DFT results

We ran r²SCAN+SOC on Re substituting for W (next to 4 V and 4 W) in NbVW2 (P2/m) (6.25% Re) and found that its density of states within about 0.4 eV of the Fermi level is 0.714 states/eV per atom. We ran PBE on Ga substituting for Sn in Ge3Sn (P3m1) (11.1% Ga) and found that its density of states within about 0.4 eV of the Fermi level is 0.120 states/eV per atom.